{"compound": "hydroxylated (0001) slab of wurtzite ZnO (bridging OH: 5.6 nm⁻²)", "system": "surface Zn atom (bonded to 4 O; 1.3 Å below the adsorbate-free surface's top heavy atom; one of 2 alike) beside intact adsorbed BF3, adsorption density 0.92 nm⁻²", "method": "PBEsol ΔSCF on r²SCAN+rVV10 geometries", "remark": "its lab check passed, but had no case like this; the slab has an unscreened polarization field; the slab's own field lowers the top's lines by roughly 0.2 eV against the substrate's; its calibration, in a metal, may not carry over; a bond of the surface opens", "binding energy Eb of the zinc 2p3/2 level with respect to the vacuum level of the surface without adsorbates (calibrated to one measured line) [eV]": 1024.40}